First-principles data

| Crystal | Symmetry | Functional | Result |
|---|---|---|---|
| Nb2Co7 | No. 12 | r²SCAN | density of states within about 0.2 eV of the Fermi energy 1.171 states/eV per atom; spin polarization near the Fermi level -49.57 %; largest on-site spin moment 1.567 μB |
| Mg2SbP3 | Cmc21 | PBEsol | softest optical mode frequency at q = 0 (negative if unstable) 53.18 cm^-1 |